Relaxed structures from a DFT study of aniline adsorbed on bare amorphous Al2O3

They can include metastable forms and reference structures, such as a clean host or a free molecule. Learned potentials proposed many of the starting structures, and made any amorphous part.

A slab (Al36C6H13NO57), relaxed in r2SCAN+rVV10 with the first 52 atoms held:
113
Lattice="10.3634 0 0 -0.0736 10.699 0 0 0 31" pbc="T T F"
H 0.559 4.656 5
H 9.607 0.713 5.199
H 5.632 10.403 5.731
O 0.467 5.129 5.829
O 9.748 10.666 5.761
H 9.216 6.821 6.071
O 5.081 10.394 6.52
H 5.85 3.325 6.611
H 1.074 0.032 6.696
O 8.667 6.339 6.703
O 9.895 2.857 6.856
O 7.309 9.059 6.923
O 7.394 1.112 7.008
O 5.21 2.731 7.013
O 2.407 3.369 7.13
Al 9.449 4.684 7.081
Al 1.776 5.05 7.104
O 2.843 6.349 7.106
Al 8.641 10.293 7.097
O 1.708 0.529 7.281
Al 1.059 2.227 7.485
Al 5.694 1.061 7.626
O 7.882 4.029 7.639
O 9.609 8.793 7.656
Al 8.473 2.212 7.85
Al 5.698 9.097 7.78
Al 8.071 7.673 7.858
O 3.776 9.044 8.201
Al 3.864 3.176 8.336
O 0.419 4.942 8.326
O 9.387 0.712 8.424
Al 3.141 7.388 8.432
O 4.031 1.361 8.509
O 6.329 7.542 8.528
Al 2.936 10.63 8.5
O 5.972 10.427 8.972
Al 6.879 4.149 9.114
O 0.801 2.328 9.245
O 5.134 4.168 9.174
Al 10.305 8.272 9.16
O 1.593 7.613 9.329
O 9.011 7.104 9.36
O 7.605 2.534 9.503
O 2.728 4.054 9.619
Al 0.226 0.58 9.739
O 4.096 6.629 9.674
Al 0.954 4.024 9.782
O 1.936 10.629 9.955
O 7.274 5.504 10.122
Al 5.875 6.843 10.183
O 9.971 9.604 10.252
Al 4.009 4.947 10.604
Al 5.888 10.11 10.68
Al 8.951 6.037 10.781
Al 8.094 1.831 10.994
O 10.148 4.612 11.006
Al 1.834 7.177 11.05
O 6.293 8.395 11.147
O 9.777 1.375 11.176
O 7.248 0.372 11.478
O 0.107 7.34 11.493
O 2.45 5.624 11.617
O 5.207 5.948 11.649
O 4.396 10.537 11.555
O 4.58 3.481 11.7
Al 2.523 10.361 11.675
O 2.547 8.526 11.92
Al 10.105 9.017 11.94
O 2.352 1.494 12.207
O 7.583 2.803 12.411
Al 0.604 1.386 12.507
O 8.53 5.829 12.505
O 0.775 10.329 12.541
Al 3.504 2.628 12.82
Al 6.913 8.342 12.822
O 8.547 9.064 12.78
Al 5.926 3.275 12.852
Al 9.892 4.645 12.895
Al 7.789 10.631 13.14
O 0 2.875 13.201
Al 4.846 0.035 13.333
Al 2.385 5.38 13.385
Al 5.12 6.064 13.371
O 5 1.804 13.522
O 6.275 9.859 13.595
Al 2.673 8.371 13.74
O 0.712 5.562 13.843
Al 8.723 2.63 13.866
O 2.958 3.857 13.856
O 6.081 4.655 13.932
O 3.516 6.711 13.869
O 6.448 7.086 13.862
O 3.434 9.906 13.988
Al 7.733 5.746 14.147
O 8.64 0.977 14.208
O 8.694 4.231 14.435
O 1.109 8.172 14.42
Al 0.071 6.897 14.86
O 8.764 6.786 15.129
H 2.348 4.244 16.552
H 4.809 4.252 16.622
C 2.881 5.172 16.729
N 0.752 6.381 16.698
C 4.271 5.181 16.762
H 0.348 5.467 16.889
C 2.189 6.366 16.858
C 4.961 6.375 16.927
H 6.045 6.389 16.935
C 2.867 7.57 17.025
C 4.255 7.567 17.061
H 2.315 8.501 17.084
H 4.787 8.504 17.169
H 0.313 7.034 17.343

A slab (Al36C6H13NO57), relaxed in r2SCAN+rVV10 with the first 52 atoms held:
113
Lattice="10.3634 0 0 -0.0736 10.699 0 0 0 31" pbc="T T F"
H 0.559 4.656 5
H 9.607 0.713 5.199
H 5.632 10.403 5.731
O 0.467 5.129 5.829
O 9.748 10.666 5.761
H 9.216 6.821 6.071
O 5.081 10.394 6.52
H 5.85 3.325 6.611
H 1.074 0.032 6.696
O 8.667 6.339 6.703
O 9.895 2.857 6.856
O 7.309 9.059 6.923
O 7.394 1.112 7.008
O 5.21 2.731 7.013
O 2.407 3.369 7.13
Al 9.449 4.684 7.081
Al 1.776 5.05 7.104
O 2.843 6.349 7.106
Al 8.641 10.293 7.097
O 1.708 0.529 7.281
Al 1.059 2.227 7.485
Al 5.694 1.061 7.626
O 7.882 4.029 7.639
O 9.609 8.793 7.656
Al 8.473 2.212 7.85
Al 5.698 9.097 7.78
Al 8.071 7.673 7.858
O 3.776 9.044 8.201
Al 3.864 3.176 8.336
O 0.419 4.942 8.326
O 9.387 0.712 8.424
Al 3.141 7.388 8.432
O 4.031 1.361 8.509
O 6.329 7.542 8.528
Al 2.936 10.63 8.5
O 5.972 10.427 8.972
Al 6.879 4.149 9.114
O 0.801 2.328 9.245
O 5.134 4.168 9.174
Al 10.305 8.272 9.16
O 1.593 7.613 9.329
O 9.011 7.104 9.36
O 7.605 2.534 9.503
O 2.728 4.054 9.619
Al 0.226 0.58 9.739
O 4.096 6.629 9.674
Al 0.954 4.024 9.782
O 1.936 10.629 9.955
O 7.274 5.504 10.122
Al 5.875 6.843 10.183
O 9.971 9.604 10.252
Al 4.009 4.947 10.604
Al 5.883 10.109 10.68
Al 8.944 6.037 10.775
Al 8.095 1.835 11.001
O 10.139 4.616 10.997
Al 1.835 7.179 11.054
O 6.287 8.394 11.148
O 9.777 1.363 11.178
O 7.246 0.371 11.467
O 0.113 7.346 11.495
O 2.461 5.625 11.611
O 5.207 5.95 11.648
O 4.391 10.529 11.558
O 4.571 3.484 11.716
Al 2.519 10.348 11.691
Al 10.088 9.017 11.925
O 2.543 8.508 11.958
O 2.343 1.477 12.234
O 7.583 2.784 12.432
Al 0.587 1.367 12.527
O 8.517 5.855 12.49
O 0.769 10.303 12.559
Al 3.497 2.621 12.835
Al 6.91 8.34 12.823
O 8.54 9.059 12.769
Al 5.928 3.268 12.865
Al 9.875 4.65 12.882
Al 7.794 10.631 13.123
O 0.011 2.883 13.187
Al 4.846 0.032 13.338
Al 2.387 5.372 13.368
Al 5.128 6.056 13.369
O 4.995 1.8 13.529
O 6.282 9.865 13.593
O 0.713 5.576 13.797
Al 2.683 8.358 13.782
Al 8.754 2.629 13.897
O 2.947 3.853 13.875
O 6.081 4.655 13.937
O 3.527 6.679 13.912
O 6.44 7.091 13.871
O 3.44 9.899 13.994
Al 7.742 5.766 14.142
O 8.707 0.955 14.165
O 8.697 4.253 14.385
O 1.205 8.109 14.612
Al 0.101 6.844 14.91
O 8.785 6.807 15.11
H 1.786 3.678 15.923
H 0.701 1.478 16.207
C 0.838 3.605 16.447
C 0.212 2.37 16.582
H 1.788 5.99 16.63
N 0.772 6.044 16.658
C 0.193 4.739 16.916
C 9.323 2.276 17.183
H 8.837 1.312 17.269
H 0.531 6.693 17.403
C 9.314 4.662 17.527
C 8.701 3.424 17.663
H 8.81 5.567 17.845
H 7.725 3.36 18.128

A slab (Al36C6H13NO57), relaxed in r2SCAN+rVV10 with the first 52 atoms held:
113
Lattice="10.3634 0 0 -0.0736 10.699 0 0 0 31" pbc="T T F"
H 0.559 4.656 5
H 9.607 0.713 5.199
H 5.632 10.403 5.731
O 0.467 5.129 5.829
O 9.748 10.666 5.761
H 9.216 6.821 6.071
O 5.081 10.394 6.52
H 5.85 3.325 6.611
H 1.074 0.032 6.696
O 8.667 6.339 6.703
O 9.895 2.857 6.856
O 7.309 9.059 6.923
O 7.394 1.112 7.008
O 5.21 2.731 7.013
O 2.407 3.369 7.13
Al 9.449 4.684 7.081
Al 1.776 5.05 7.104
O 2.843 6.349 7.106
Al 8.641 10.293 7.097
O 1.708 0.529 7.281
Al 1.059 2.227 7.485
Al 5.694 1.061 7.626
O 7.882 4.029 7.639
O 9.609 8.793 7.656
Al 8.473 2.212 7.85
Al 5.698 9.097 7.78
Al 8.071 7.673 7.858
O 3.776 9.044 8.201
Al 3.864 3.176 8.336
O 0.419 4.942 8.326
O 9.387 0.712 8.424
Al 3.141 7.388 8.432
O 4.031 1.361 8.509
O 6.329 7.542 8.528
Al 2.936 10.63 8.5
O 5.972 10.427 8.972
Al 6.879 4.149 9.114
O 0.801 2.328 9.245
O 5.134 4.168 9.174
Al 10.305 8.272 9.16
O 1.593 7.613 9.329
O 9.011 7.104 9.36
O 7.605 2.534 9.503
O 2.728 4.054 9.619
Al 0.226 0.58 9.739
O 4.096 6.629 9.674
Al 0.954 4.024 9.782
O 1.936 10.629 9.955
O 7.274 5.504 10.122
Al 5.875 6.843 10.183
O 9.971 9.604 10.252
Al 4.009 4.947 10.604
Al 5.863 10.121 10.681
Al 8.943 6.02 10.761
Al 8.113 1.841 11.003
O 10.125 4.612 10.987
Al 1.888 7.189 11.055
O 9.789 1.371 11.163
O 6.25 8.398 11.155
O 7.288 0.34 11.402
O 0.163 7.333 11.521
O 2.477 5.625 11.625
O 5.221 5.929 11.648
O 4.39 10.564 11.591
O 4.533 3.462 11.718
Al 2.491 10.38 11.694
Al 10.106 8.994 11.889
O 2.608 8.517 11.957
O 2.254 1.446 12.333
O 7.545 2.706 12.494
O 8.534 5.883 12.484
O 0.788 10.231 12.54
Al 0.42 1.282 12.673
O 8.558 8.973 12.737
Al 3.435 2.605 12.849
Al 6.889 8.344 12.821
Al 5.886 3.244 12.862
Al 9.874 4.619 12.88
Al 7.898 10.596 13.01
O 0.003 2.927 13.217
Al 4.875 0.038 13.373
Al 2.388 5.369 13.391
Al 5.12 6.038 13.37
O 4.96 1.809 13.554
O 6.365 9.923 13.564
O 9.146 0.881 13.764
O 0.703 5.608 13.775
Al 2.736 8.357 13.777
O 2.963 3.864 13.894
O 6.082 4.636 13.945
O 3.534 6.678 13.914
O 6.432 7.085 13.868
Al 8.722 2.602 13.978
Al 7.74 5.769 14.118
O 3.539 9.844 14.081
O 8.716 4.294 14.37
Al -0.004 7.006 14.56
O 1.219 8.152 14.585
O 8.78 6.845 15.097
N 7.663 2.293 15.727
H 6.909 2.979 15.675
H 9.079 0.071 16.204
C 7.148 1.018 16.199
H 5.115 1.709 16.261
C 5.784 0.869 16.411
H 8.315 2.686 16.405
C 7.945 10.649 16.385
C 7.434 9.408 16.748
H 8.099 8.558 16.827
C 5.208 10.325 16.779
C 6.067 9.245 16.936
H 4.141 10.203 16.91
H 5.67 8.271 17.191

A slab (Al36C6H13NO57), relaxed in r2SCAN+rVV10 with the first 52 atoms held:
113
Lattice="10.3634 0 0 -0.0736 10.699 0 0 0 31" pbc="T T F"
H 0.559 4.656 5
H 9.607 0.713 5.199
H 5.632 10.403 5.731
O 0.467 5.129 5.829
O 9.748 10.666 5.761
H 9.216 6.821 6.071
O 5.081 10.394 6.52
H 5.85 3.325 6.611
H 1.074 0.032 6.696
O 8.667 6.339 6.703
O 9.895 2.857 6.856
O 7.309 9.059 6.923
O 7.394 1.112 7.008
O 5.21 2.731 7.013
O 2.407 3.369 7.13
Al 9.449 4.684 7.081
Al 1.776 5.05 7.104
O 2.843 6.349 7.106
Al 8.641 10.293 7.097
O 1.708 0.529 7.281
Al 1.059 2.227 7.485
Al 5.694 1.061 7.626
O 7.882 4.029 7.639
O 9.609 8.793 7.656
Al 8.473 2.212 7.85
Al 5.698 9.097 7.78
Al 8.071 7.673 7.858
O 3.776 9.044 8.201
Al 3.864 3.176 8.336
O 0.419 4.942 8.326
O 9.387 0.712 8.424
Al 3.141 7.388 8.432
O 4.031 1.361 8.509
O 6.329 7.542 8.528
Al 2.936 10.63 8.5
O 5.972 10.427 8.972
Al 6.879 4.149 9.114
O 0.801 2.328 9.245
O 5.134 4.168 9.174
Al 10.305 8.272 9.16
O 1.593 7.613 9.329
O 9.011 7.104 9.36
O 7.605 2.534 9.503
O 2.728 4.054 9.619
Al 0.226 0.58 9.739
O 4.096 6.629 9.674
Al 0.954 4.024 9.782
O 1.936 10.629 9.955
O 7.274 5.504 10.122
Al 5.875 6.843 10.183
O 9.971 9.604 10.252
Al 4.009 4.947 10.604
Al 5.866 10.124 10.678
Al 8.937 6.021 10.76
Al 8.117 1.858 11.02
O 10.113 4.607 10.984
Al 1.894 7.194 11.059
O 6.257 8.402 11.148
O 9.798 1.38 11.157
O 7.288 0.347 11.389
O 0.168 7.337 11.529
O 2.473 5.623 11.622
O 5.215 5.945 11.646
O 4.388 10.556 11.591
O 4.564 3.462 11.739
Al 2.492 10.378 11.677
Al 10.106 8.998 11.891
O 2.621 8.52 11.963
O 2.277 1.435 12.334
O 7.573 2.683 12.539
O 8.533 5.894 12.489
O 0.803 10.229 12.529
Al 0.437 1.277 12.662
O 8.558 8.981 12.739
Al 6.893 8.346 12.81
Al 3.453 2.602 12.856
Al 5.914 3.225 12.909
Al 9.861 4.605 12.867
Al 7.892 10.614 12.995
O 0.057 2.932 13.22
Al 4.868 0.031 13.365
Al 2.379 5.359 13.389
Al 5.11 6.045 13.366
O 4.961 1.793 13.579
O 6.367 9.928 13.559
O 9.171 0.87 13.72
O 0.69 5.594 13.766
Al 2.738 8.351 13.787
O 2.961 3.86 13.891
O 6.088 4.66 13.934
O 3.521 6.669 13.915
O 6.423 7.102 13.874
Al 8.851 2.58 14.06
Al 7.712 5.743 14.111
O 3.6 9.796 14.136
O 8.699 4.277 14.356
Al -0.019 6.999 14.521
O 1.197 8.152 14.559
O 8.768 6.841 15.092
H 6.434 8.971 15.975
H 6.068 0.618 16.101
H 7.978 8.272 16.06
C 7.138 0.748 16.219
C 7.679 2.025 16.235
H 7.02 2.886 16.159
N 7.376 9.058 16.323
C 9.066 2.217 16.4
C 7.89 10.311 16.37
H 9.467 3.216 16.515
C 9.875 1.087 16.608
C 9.272 10.517 16.587
H 9.919 9.655 16.705
H 0.577 1.216 16.766
